DFT results

| Crystal | System | Method | Remark | Energy penalty for substitutional occupancy by W relative to its most stable state there [eV] |
|---|---|---|---|---|
| W diffusion along the coincidence interface of Ru(0001) with Ta-terminated WC-type TaN(0001) | 16:13 surface unit cells, twist angle 13.9°, in-plane strain in TaN of 2.2% and 2.2% | DFT-PBEsol | the same calculation in r2SCAN missed its lab check; an idealized interface | 0.00 |